Calculated properties

[r2SCAN meta-GGA] Si3 Ti5 (P6_3/mcm, no. 193), interstitial sulfur diffusion, at the highest saddle for diffusion in three dimensions, S next to 2 Si and 5 Ti, host Si displaced off the lattice sites: closest S-Si contact = 2.06 angstrom, closest S-Ti contact = 2.20 angstrom, d(S–V_Si) with the vacancy at the nearest ideal Si site = 1.07 angstrom, jump length of S = 2.06 angstrom